Relaxed structures from a DFT study of TaH(NH3)Cp2 adsorbed on N-terminated ε-TaN(10-11)

They can include metastable forms and reference structures, such as a clean host or a free molecule. Learned potentials proposed many of the starting structures, and made any amorphous part.

A slab (C10H14N85Ta85), relaxed in rev-vdW-DF2 with the first 98 atoms held:
194
Lattice="14.9646 0 0 -5.2147 13.088 0 0 0 27.5" pbc="T T F"
N 11.251 1.442 6
N 1.955 3.312 6
N 7.623 5.182 6
N -1.673 7.051 6
N 3.996 8.921 6
N 9.664 10.791 6
N 0.368 12.661 6
Ta 7.607 0.112 6.553
Ta 13.276 1.981 6.553
Ta 3.98 3.851 6.553
Ta 9.648 5.721 6.553
Ta 0.352 7.59 6.553
Ta 6.02 9.46 6.553
Ta -3.276 11.33 6.553
N 3.023 0.073 6.961
Ta 1.599 1.541 6.961
N 8.692 1.943 6.961
Ta 7.267 3.411 6.961
N -0.604 3.812 6.961
Ta -2.029 5.281 6.961
N 5.064 5.682 6.961
Ta 3.64 7.15 6.961
N 10.732 7.552 6.961
Ta 9.308 9.02 6.961
N 1.436 9.422 6.961
Ta 0.012 10.89 6.961
N 7.105 11.291 6.961
Ta 5.68 12.76 6.961
Ta 4.886 1.101 7.369
Ta 10.555 2.971 7.369
Ta 1.259 4.841 7.369
Ta 6.927 6.711 7.369
Ta -2.369 8.58 7.369
Ta 3.3 10.45 7.369
Ta 8.968 12.32 7.369
N -0.182 1.239 7.922
N 5.487 3.109 7.922
N 11.155 4.979 7.922
N 1.859 6.848 7.922
N 7.527 8.718 7.922
N -1.769 10.588 7.922
N 3.9 12.457 7.922
N 6.716 0.673 8.447
N 12.385 2.542 8.447
N 3.089 4.412 8.447
N 8.757 6.282 8.447
N -0.539 8.151 8.447
N 5.129 10.021 8.447
N -4.167 11.891 8.447
Ta 8.741 1.212 9
Ta -0.555 3.081 9
Ta 5.113 4.951 9
Ta 10.782 6.821 9
Ta 1.486 8.69 9
Ta 7.154 10.56 9
Ta -2.142 12.43 9
Ta 12.029 0.772 9.408
N 4.157 1.173 9.408
Ta 2.733 2.641 9.408
N 9.826 3.043 9.408
Ta 8.401 4.511 9.408
N 0.529 4.912 9.408
Ta -0.895 6.381 9.408
N 6.198 6.782 9.408
Ta 4.773 8.251 9.408
N -3.098 8.652 9.408
Ta 10.442 10.12 9.408
N 2.57 10.521 9.408
Ta 1.146 11.99 9.408
N 8.239 12.391 9.408
Ta 0.352 0.332 9.816
Ta 6.02 2.201 9.816
Ta 11.689 4.071 9.816
Ta 2.393 5.941 9.816
Ta 8.061 7.811 9.816
Ta -1.235 9.68 9.816
Ta 4.433 11.55 9.816
N 10.248 0.469 10.369
N 0.952 2.339 10.369
N 6.62 4.209 10.369
N 12.289 6.078 10.369
N 2.993 7.948 10.369
N 8.661 9.818 10.369
N -0.635 11.688 10.369
N 7.85 1.772 10.894
N -1.446 3.642 10.894
N 4.223 5.512 10.894
N 9.891 7.382 10.894
N 0.595 9.251 10.894
N 6.263 11.121 10.894
N -3.033 12.991 10.894
Ta 4.206 0.442 11.447
Ta 9.875 2.312 11.447
Ta 0.579 4.181 11.447
Ta 6.247 6.051 11.447
Ta -3.049 7.921 11.447
Ta 2.619 9.79 11.447
Ta 8.288 11.66 11.447
Ta 9.546 5.605 11.849
Ta 0.244 7.471 11.834
Ta 5.933 9.345 11.841
N -1.956 9.764 11.83
Ta -3.385 11.217 11.845
Ta 7.498 -0.001 11.864
N 14.591 0.392 11.863
Ta 13.182 1.865 11.859
N 5.297 2.27 11.857
Ta 3.882 3.738 11.855
N 10.965 4.136 11.859
N 1.664 6.003 11.851
N 7.345 7.869 11.853
N 3.694 11.61 11.88
Ta 1.483 1.43 12.263
Ta 7.152 3.303 12.263
Ta 12.828 5.172 12.27
Ta 3.541 7.035 12.262
Ta 9.196 8.906 12.263
Ta -0.097 10.8 12.283
Ta 5.555 12.64 12.278
N 11.392 1.572 12.798
N 2.092 3.439 12.789
N 7.761 5.313 12.794
N -1.534 7.189 12.794
N 4.157 9.07 12.809
N 9.792 10.918 12.806
N 0.482 12.803 12.797
N 3.305 0.984 13.312
N 8.967 2.837 13.324
N 5.358 6.586 13.345
N 7.388 12.193 13.331
N -0.332 4.699 13.363
N 11.021 8.436 13.354
N 1.723 10.294 13.4
Ta 5.399 1.582 13.926
Ta 11.037 3.472 13.933
Ta 1.748 5.312 13.922
Ta 7.427 7.203 13.928
Ta -1.891 9.064 13.86
Ta 9.461 12.805 13.943
Ta 3.78 10.923 13.971
Ta 7.032 10.381 14.237
Ta -2.332 12.289 14.229
Ta 8.566 1.049 14.26
N 0.775 1.533 14.333
Ta -0.721 2.899 14.278
N 6.425 3.425 14.319
Ta 4.925 4.778 14.275
N 12.051 5.286 14.298
Ta 10.576 6.634 14.263
N 2.872 7.064 14.303
Ta 1.45 8.474 14.341
N 8.498 8.995 14.321
N -0.885 10.924 14.263
N 4.833 12.771 14.333
Ta 11.953 0.753 14.601
Ta 2.655 2.597 14.594
Ta 8.321 4.472 14.595
Ta 4.695 8.212 14.618
Ta 10.37 10.06 14.589
Ta -1.061 6.345 14.659
Ta 1.072 11.888 14.715
N 6.837 0.693 15.144
N 5.322 10.09 15.095
N 12.472 2.576 15.159
N 3.171 4.419 15.165
N 8.838 6.293 15.175
N -0.396 8.22 15.171
N -4.039 11.895 15.183
H -2.842 9.35 15.568
C 2.915 9.411 16.119
C 2.622 10.889 16.203
H 3.913 9.067 16.514
H -1.616 5.355 16.572
C 1.755 8.67 16.558
C 1.14 10.956 16.699
H 3.352 11.499 16.749
Ta -1.418 8.631 16.813
H 1.924 7.648 16.906
H -1.167 11.319 17.019
C -1.631 6.347 17.121
H -2.809 11.174 17.149
C 0.718 9.55 17.216
H 11.127 6.763 17.441
N -1.918 10.766 17.469
H 1.021 11.752 17.454
H 0.529 6.49 17.74
C 12.155 6.906 17.771
C -0.495 6.809 17.9
H 0.879 9.53 18.318
H -1.827 10.932 18.476
C -2.396 7.657 18.893
C -0.982 7.64 18.966
H -3.062 8.226 19.541
H -0.371 8.126 19.722

A slab (C10H14N85Ta85), relaxed in rev-vdW-DF2 with the first 98 atoms held:
194
Lattice="14.9646 0 0 -5.2147 13.088 0 0 0 27.5" pbc="T T F"
N 11.251 1.442 6
N 1.955 3.312 6
N 7.623 5.182 6
N -1.673 7.051 6
N 3.996 8.921 6
N 9.664 10.791 6
N 0.368 12.661 6
Ta 7.607 0.112 6.553
Ta 13.276 1.981 6.553
Ta 3.98 3.851 6.553
Ta 9.648 5.721 6.553
Ta 0.352 7.59 6.553
Ta 6.02 9.46 6.553
Ta -3.276 11.33 6.553
N 3.023 0.073 6.961
Ta 1.599 1.541 6.961
N 8.692 1.943 6.961
Ta 7.267 3.411 6.961
N -0.604 3.812 6.961
Ta -2.029 5.281 6.961
N 5.064 5.682 6.961
Ta 3.64 7.15 6.961
N 10.732 7.552 6.961
Ta 9.308 9.02 6.961
N 1.436 9.422 6.961
Ta 0.012 10.89 6.961
N 7.105 11.291 6.961
Ta 5.68 12.76 6.961
Ta 4.886 1.101 7.369
Ta 10.555 2.971 7.369
Ta 1.259 4.841 7.369
Ta 6.927 6.711 7.369
Ta -2.369 8.58 7.369
Ta 3.3 10.45 7.369
Ta 8.968 12.32 7.369
N -0.182 1.239 7.922
N 5.487 3.109 7.922
N 11.155 4.979 7.922
N 1.859 6.848 7.922
N 7.527 8.718 7.922
N -1.769 10.588 7.922
N 3.9 12.457 7.922
N 6.716 0.673 8.447
N 12.385 2.542 8.447
N 3.089 4.412 8.447
N 8.757 6.282 8.447
N -0.539 8.151 8.447
N 5.129 10.021 8.447
N -4.167 11.891 8.447
Ta 8.741 1.212 9
Ta -0.555 3.081 9
Ta 5.113 4.951 9
Ta 10.782 6.821 9
Ta 1.486 8.69 9
Ta 7.154 10.56 9
Ta -2.142 12.43 9
Ta 12.029 0.772 9.408
N 4.157 1.173 9.408
Ta 2.733 2.641 9.408
N 9.826 3.043 9.408
Ta 8.401 4.511 9.408
N 0.529 4.912 9.408
Ta -0.895 6.381 9.408
N 6.198 6.782 9.408
Ta 4.773 8.251 9.408
N -3.098 8.652 9.408
Ta 10.442 10.12 9.408
N 2.57 10.521 9.408
Ta 1.146 11.99 9.408
N 8.239 12.391 9.408
Ta 0.352 0.332 9.816
Ta 6.02 2.201 9.816
Ta 11.689 4.071 9.816
Ta 2.393 5.941 9.816
Ta 8.061 7.811 9.816
Ta -1.235 9.68 9.816
Ta 4.433 11.55 9.816
N 10.248 0.469 10.369
N 0.952 2.339 10.369
N 6.62 4.209 10.369
N 12.289 6.078 10.369
N 2.993 7.948 10.369
N 8.661 9.818 10.369
N -0.635 11.688 10.369
N 7.85 1.772 10.894
N -1.446 3.642 10.894
N 4.223 5.512 10.894
N 9.891 7.382 10.894
N 0.595 9.251 10.894
N 6.263 11.121 10.894
N -3.033 12.991 10.894
Ta 4.206 0.442 11.447
Ta 9.875 2.312 11.447
Ta 0.579 4.181 11.447
Ta 6.247 6.051 11.447
Ta -3.049 7.921 11.447
Ta 2.619 9.79 11.447
Ta 8.288 11.66 11.447
Ta 0.257 7.474 11.848
N 7.333 7.883 11.837
N 14.594 0.394 11.857
Ta 13.18 1.869 11.85
N 5.302 2.263 11.857
Ta 3.883 3.736 11.85
N 10.949 4.14 11.866
Ta 9.541 5.618 11.882
N 1.671 6.005 11.858
Ta 5.921 9.35 11.852
N -1.965 9.741 11.858
Ta -3.374 11.213 11.851
N 3.711 11.608 11.858
Ta 2.297 13.08 11.855
Ta 1.486 1.429 12.267
Ta 7.164 3.306 12.271
Ta 12.82 5.168 12.266
Ta 3.524 7.035 12.268
Ta 9.197 8.911 12.269
Ta -0.106 10.774 12.267
Ta 5.565 12.653 12.264
N 11.395 1.586 12.795
N 2.1 3.444 12.791
N 7.747 5.323 12.812
N -1.525 7.186 12.787
N 4.132 9.05 12.798
N 9.803 10.924 12.794
N 0.504 12.784 12.794
N 3.304 0.958 13.336
N -0.324 4.701 13.334
N 11.011 8.426 13.341
N 1.712 10.309 13.332
N 7.387 12.2 13.307
N 8.982 2.799 13.414
N 5.345 6.567 13.367
Ta 5.368 1.597 13.927
Ta 11.042 3.454 13.926
Ta 1.749 5.334 13.925
Ta 7.411 7.214 13.883
Ta -1.883 9.066 13.938
Ta 3.798 10.932 13.943
Ta 9.464 12.819 13.931
Ta 8.547 0.976 14.256
N 0.77 1.549 14.327
Ta -0.72 2.906 14.274
N 6.426 3.389 14.296
Ta 4.952 4.753 14.274
N 12.091 5.301 14.287
Ta 10.612 6.68 14.326
N 2.797 7.157 14.323
Ta 1.311 8.522 14.276
N 8.453 9.04 14.324
Ta 6.981 10.432 14.254
N -0.826 10.891 14.325
Ta -2.317 12.249 14.269
N 4.866 12.753 14.329
Ta 11.981 0.726 14.589
Ta 2.66 2.612 14.592
Ta -0.982 6.357 14.598
Ta 4.662 8.219 14.592
Ta 10.381 10.095 14.599
Ta 1.068 11.948 14.591
Ta 8.26 4.444 14.671
N 6.789 0.692 15.16
N 12.492 2.559 15.157
N 3.184 4.435 15.157
N -0.44 8.171 15.166
N 5.258 10.049 15.166
N -4.062 11.914 15.164
N 8.786 6.398 15.273
H 6.479 7.628 15.533
C 9.895 3.873 16.256
H 10.13 2.799 16.351
H 8.573 8.618 16.36
H 3.968 6.544 16.537
H 11.972 4.704 16.631
Ta 7.285 6.224 16.764
C 10.914 4.771 16.87
C 8.575 4.213 16.991
H 4.866 4.09 17.128
C 4.792 6.332 17.227
N 8.298 8.207 17.274
H 8.004 3.35 17.354
C 5.232 5.017 17.561
C 10.358 5.592 17.786
H 9.164 8.029 17.792
H 7.755 8.911 17.782
C 8.928 5.315 17.958
C 5.456 7.255 18.079
H 5.316 8.335 18.067
H 10.911 6.328 18.377
C 6.152 5.135 18.628
C 6.308 6.516 18.946
H 8.631 5.192 19.006
H 6.647 4.304 19.12
H 6.939 6.924 19.731

A slab (C10H14N85Ta85), relaxed in rev-vdW-DF2 with the first 98 atoms held:
194
Lattice="14.9646 0 0 -5.2147 13.088 0 0 0 27.5" pbc="T T F"
N 11.251 1.442 6
N 1.955 3.312 6
N 7.623 5.182 6
N -1.673 7.051 6
N 3.996 8.921 6
N 9.664 10.791 6
N 0.368 12.661 6
Ta 7.607 0.112 6.553
Ta 13.276 1.981 6.553
Ta 3.98 3.851 6.553
Ta 9.648 5.721 6.553
Ta 0.352 7.59 6.553
Ta 6.02 9.46 6.553
Ta -3.276 11.33 6.553
N 3.023 0.073 6.961
Ta 1.599 1.541 6.961
N 8.692 1.943 6.961
Ta 7.267 3.411 6.961
N -0.604 3.812 6.961
Ta -2.029 5.281 6.961
N 5.064 5.682 6.961
Ta 3.64 7.15 6.961
N 10.732 7.552 6.961
Ta 9.308 9.02 6.961
N 1.436 9.422 6.961
Ta 0.012 10.89 6.961
N 7.105 11.291 6.961
Ta 5.68 12.76 6.961
Ta 4.886 1.101 7.369
Ta 10.555 2.971 7.369
Ta 1.259 4.841 7.369
Ta 6.927 6.711 7.369
Ta -2.369 8.58 7.369
Ta 3.3 10.45 7.369
Ta 8.968 12.32 7.369
N -0.182 1.239 7.922
N 5.487 3.109 7.922
N 11.155 4.979 7.922
N 1.859 6.848 7.922
N 7.527 8.718 7.922
N -1.769 10.588 7.922
N 3.9 12.457 7.922
N 6.716 0.673 8.447
N 12.385 2.542 8.447
N 3.089 4.412 8.447
N 8.757 6.282 8.447
N -0.539 8.151 8.447
N 5.129 10.021 8.447
N -4.167 11.891 8.447
Ta 8.741 1.212 9
Ta -0.555 3.081 9
Ta 5.113 4.951 9
Ta 10.782 6.821 9
Ta 1.486 8.69 9
Ta 7.154 10.56 9
Ta -2.142 12.43 9
Ta 12.029 0.772 9.408
N 4.157 1.173 9.408
Ta 2.733 2.641 9.408
N 9.826 3.043 9.408
Ta 8.401 4.511 9.408
N 0.529 4.912 9.408
Ta -0.895 6.381 9.408
N 6.198 6.782 9.408
Ta 4.773 8.251 9.408
N -3.098 8.652 9.408
Ta 10.442 10.12 9.408
N 2.57 10.521 9.408
Ta 1.146 11.99 9.408
N 8.239 12.391 9.408
Ta 0.352 0.332 9.816
Ta 6.02 2.201 9.816
Ta 11.689 4.071 9.816
Ta 2.393 5.941 9.816
Ta 8.061 7.811 9.816
Ta -1.235 9.68 9.816
Ta 4.433 11.55 9.816
N 10.248 0.469 10.369
N 0.952 2.339 10.369
N 6.62 4.209 10.369
N 12.289 6.078 10.369
N 2.993 7.948 10.369
N 8.661 9.818 10.369
N -0.635 11.688 10.369
N 7.85 1.772 10.894
N -1.446 3.642 10.894
N 4.223 5.512 10.894
N 9.891 7.382 10.894
N 0.595 9.251 10.894
N 6.263 11.121 10.894
N -3.033 12.991 10.894
Ta 4.206 0.442 11.447
Ta 9.875 2.312 11.447
Ta 0.579 4.181 11.447
Ta 6.247 6.051 11.447
Ta -3.049 7.921 11.447
Ta 2.619 9.79 11.447
Ta 8.288 11.66 11.447
Ta 13.191 1.865 11.845
Ta 3.874 3.738 11.849
Ta 0.256 7.474 11.848
N 7.333 7.883 11.838
Ta 7.512 0.002 11.863
N 14.599 0.388 11.856
N 5.299 2.27 11.86
N 10.953 4.144 11.863
Ta 9.532 5.615 11.872
N 1.67 6.007 11.861
Ta 5.92 9.349 11.853
N -1.964 9.742 11.858
Ta -3.375 11.212 11.851
N 3.707 11.617 11.863
Ta 1.491 1.425 12.264
Ta 7.163 3.302 12.265
Ta 12.819 5.173 12.273
Ta 3.524 7.04 12.266
Ta 9.195 8.906 12.269
Ta -0.105 10.777 12.269
Ta 5.561 12.654 12.268
N 11.41 1.58 12.789
N 2.094 3.446 12.795
N 7.734 5.314 12.813
N -1.526 7.185 12.792
N 4.131 9.057 12.8
N 9.803 10.918 12.795
N 0.507 12.789 12.797
N 3.306 0.958 13.329
N -0.328 4.709 13.335
N 11.011 8.416 13.344
N 1.715 10.313 13.332
N 7.383 12.189 13.309
N 9.009 2.828 13.371
N 5.343 6.577 13.356
Ta 5.358 1.597 13.933
Ta 11.085 3.452 13.921
Ta 1.742 5.334 13.934
Ta 7.406 7.191 13.887
Ta -1.882 9.069 13.933
Ta 3.791 10.949 13.948
Ta 9.472 12.803 13.927
Ta 8.557 1.049 14.321
N 0.79 1.521 14.326
Ta -0.674 2.901 14.262
N 6.38 3.393 14.262
Ta 4.931 4.773 14.274
N 12.075 5.315 14.334
Ta 10.569 6.653 14.302
N 2.793 7.161 14.315
Ta 1.307 8.524 14.272
N 8.459 9.021 14.32
Ta 6.985 10.419 14.255
N -0.826 10.896 14.325
Ta -2.317 12.253 14.272
N 4.848 12.782 14.335
Ta 11.988 0.717 14.583
Ta 2.657 2.611 14.596
Ta -0.984 6.362 14.607
Ta 4.663 8.215 14.593
Ta 10.385 10.078 14.602
Ta 1.073 11.96 14.596
Ta 8.232 4.355 14.706
N 12.561 2.536 15.141
N 6.76 0.693 15.176
N 3.181 4.439 15.172
N -0.443 8.177 15.168
N 5.256 10.059 15.159
N -4.059 11.898 15.166
N 8.75 6.33 15.289
H 6.521 7.716 15.496
H 10.958 3.154 16.154
C 8.688 2.983 16.339
C 10.008 3.685 16.339
H 8.763 8.533 16.35
H 3.95 6.953 16.548
H 8.628 1.961 16.745
Ta 7.237 6.298 16.754
C 7.797 4.004 17.049
C 4.794 6.756 17.224
C 10.005 4.703 17.311
N 8.553 8.085 17.267
H 4.583 4.542 17.422
H 6.892 3.561 17.465
H 10.904 5.241 17.626
H 9.454 7.764 17.637
C 5.064 5.46 17.752
H 5.594 8.778 17.759
C 8.703 4.912 17.86
C 5.597 7.701 17.928
H 8.187 8.805 17.898
C 6.003 5.61 18.795
H 8.618 5.077 18.94
C 6.359 6.981 18.897
H 6.404 4.804 19.403
H 7.048 7.407 19.622

A slab (C10H14N85Ta85), relaxed in rev-vdW-DF2 with the first 98 atoms held:
194
Lattice="14.9646 0 0 -5.2147 13.088 0 0 0 27.5" pbc="T T F"
N 11.251 1.442 6
N 1.955 3.312 6
N 7.623 5.182 6
N -1.673 7.051 6
N 3.996 8.921 6
N 9.664 10.791 6
N 0.368 12.661 6
Ta 7.607 0.112 6.553
Ta 13.276 1.981 6.553
Ta 3.98 3.851 6.553
Ta 9.648 5.721 6.553
Ta 0.352 7.59 6.553
Ta 6.02 9.46 6.553
Ta -3.276 11.33 6.553
N 3.023 0.073 6.961
Ta 1.599 1.541 6.961
N 8.692 1.943 6.961
Ta 7.267 3.411 6.961
N -0.604 3.812 6.961
Ta -2.029 5.281 6.961
N 5.064 5.682 6.961
Ta 3.64 7.15 6.961
N 10.732 7.552 6.961
Ta 9.308 9.02 6.961
N 1.436 9.422 6.961
Ta 0.012 10.89 6.961
N 7.105 11.291 6.961
Ta 5.68 12.76 6.961
Ta 4.886 1.101 7.369
Ta 10.555 2.971 7.369
Ta 1.259 4.841 7.369
Ta 6.927 6.711 7.369
Ta -2.369 8.58 7.369
Ta 3.3 10.45 7.369
Ta 8.968 12.32 7.369
N -0.182 1.239 7.922
N 5.487 3.109 7.922
N 11.155 4.979 7.922
N 1.859 6.848 7.922
N 7.527 8.718 7.922
N -1.769 10.588 7.922
N 3.9 12.457 7.922
N 6.716 0.673 8.447
N 12.385 2.542 8.447
N 3.089 4.412 8.447
N 8.757 6.282 8.447
N -0.539 8.151 8.447
N 5.129 10.021 8.447
N -4.167 11.891 8.447
Ta 8.741 1.212 9
Ta -0.555 3.081 9
Ta 5.113 4.951 9
Ta 10.782 6.821 9
Ta 1.486 8.69 9
Ta 7.154 10.56 9
Ta -2.142 12.43 9
Ta 12.029 0.772 9.408
N 4.157 1.173 9.408
Ta 2.733 2.641 9.408
N 9.826 3.043 9.408
Ta 8.401 4.511 9.408
N 0.529 4.912 9.408
Ta -0.895 6.381 9.408
N 6.198 6.782 9.408
Ta 4.773 8.251 9.408
N -3.098 8.652 9.408
Ta 10.442 10.12 9.408
N 2.57 10.521 9.408
Ta 1.146 11.99 9.408
N 8.239 12.391 9.408
Ta 0.352 0.332 9.816
Ta 6.02 2.201 9.816
Ta 11.689 4.071 9.816
Ta 2.393 5.941 9.816
Ta 8.061 7.811 9.816
Ta -1.235 9.68 9.816
Ta 4.433 11.55 9.816
N 10.248 0.469 10.369
N 0.952 2.339 10.369
N 6.62 4.209 10.369
N 12.289 6.078 10.369
N 2.993 7.948 10.369
N 8.661 9.818 10.369
N -0.635 11.688 10.369
N 7.85 1.772 10.894
N -1.446 3.642 10.894
N 4.223 5.512 10.894
N 9.891 7.382 10.894
N 0.595 9.251 10.894
N 6.263 11.121 10.894
N -3.033 12.991 10.894
Ta 4.206 0.442 11.447
Ta 9.875 2.312 11.447
Ta 0.579 4.181 11.447
Ta 6.247 6.051 11.447
Ta -3.049 7.921 11.447
Ta 2.619 9.79 11.447
Ta 8.288 11.66 11.447
Ta 3.895 3.735 11.843
Ta 9.546 5.604 11.845
Ta 2.293 13.084 11.846
N 14.579 0.404 11.86
Ta 13.165 1.874 11.86
N 5.303 2.259 11.855
N 10.971 4.147 11.857
N 1.661 5.998 11.873
Ta 0.247 7.473 11.855
N 7.338 7.872 11.858
Ta 5.926 9.344 11.854
N -1.96 9.747 11.855
Ta -3.376 11.22 11.855
N 3.706 11.613 11.853
Ta 1.493 1.433 12.266
Ta 7.161 3.296 12.26
Ta 12.833 5.176 12.287
Ta 3.523 7.033 12.269
Ta 9.198 8.909 12.264
Ta -0.106 10.787 12.259
Ta 5.562 12.65 12.259
N 11.367 1.572 12.778
N 2.118 3.454 12.802
N 7.764 5.312 12.795
N -1.546 7.186 12.798
N 4.135 9.053 12.795
N 9.8 10.934 12.798
N 0.511 12.794 12.79
N 3.314 0.977 13.336
N 8.972 2.827 13.32
N 5.351 6.584 13.325
N 11.014 8.443 13.325
N 1.711 10.324 13.314
N -0.306 4.699 13.416
N 7.389 12.174 13.381
Ta 5.382 1.591 13.932
Ta 11.011 3.463 13.928
Ta 1.768 5.309 13.944
Ta 7.416 7.207 13.934
Ta -1.86 9.074 13.925
Ta 3.778 10.949 13.929
Ta 9.467 12.836 13.935
Ta 4.997 4.771 14.237
Ta 1.323 8.538 14.235
Ta 8.545 1.04 14.271
N 0.822 1.526 14.325
N 6.462 3.391 14.321
N 12.063 5.3 14.287
Ta 10.582 6.651 14.265
N 2.804 7.157 14.311
N 8.483 9.018 14.324
Ta 6.976 10.355 14.262
N -0.825 10.912 14.313
Ta -2.32 12.261 14.272
N 4.795 12.743 14.289
Ta -0.696 2.863 14.44
Ta 11.861 0.66 14.616
Ta 2.673 2.594 14.609
Ta 8.332 4.466 14.597
Ta 4.696 8.223 14.597
Ta 10.381 10.082 14.587
Ta 1.068 11.956 14.592
Ta -0.971 6.294 14.664
N 3.29 4.443 15.108
N -0.408 8.218 15.099
N 6.802 0.687 15.171
N 12.316 2.561 15.218
N 8.841 6.295 15.168
N 5.219 10.04 15.156
N -4.077 11.91 15.158
C 0.78 4.047 16.111
C 0.891 5.56 16.185
H 1.851 6.03 16.416
H 11.6 0.573 16.547
H 1.578 3.469 16.638
C -0.624 3.751 16.562
H 8.835 11.779 16.85
Ta 13.144 1.621 16.872
C -1.243 5.043 16.907
C -0.299 6.058 16.878
H 1.068 0.529 16.989
H 10.927 3.251 17.061
H 12.713 5.159 17.305
H -0.418 7.058 17.286
H -0.695 3.157 17.541
C 8.857 12.64 17.508
C 0.159 0.531 17.587
N 11.457 2.853 17.86
H 10.803 2.249 18.366
H 11.704 3.624 18.488
C 7.899 12.938 18.521
C -0.159 1.399 18.671
H 6.981 12.387 18.708
H 0.455 2.224 19.029
C 13.557 1 19.223
H 13.044 1.486 20.051
